Simulation summary

Within CHGNet 0.3.0 (machine-learned potential), BC8 silicon is found to have a relative energy (diamond lattice taken as zero) of 118.6 meV/atom. Within CHGNet 0.3.0 (machine-learned potential), 4H diamond (C) (P63/mmc) is found to have a relative energy (diamond lattice taken as zero) of 24.79 meV/atom.